Formula  Space group  Method  Result
ZnAlSbSe  Pmn21  a calculation of effective masses (r²SCAN on HSE06's structure, without spin-orbit coupling)  mean hole mass 0.31 mₑ; density-of-states mass of the electrons 0.15 mₑ; electron mass in the lightest direction 0.13 mₑ; electron mass in the heaviest direction 0.21 mₑ; electrons' distance to the next band at their edge 0.43 eV; density-of-states mass of the holes 0.51 mₑ
Zn4P2Se  P42/nmc  r²SCAN, averaged at 300 K  mean hole mass 0.61 mₑ